First-principles data

GGA-PBEsol run on intermetallic Au₃Cu₂Ag (space group C2/m) finished: formation enthalpy = -0.03 eV atom⁻¹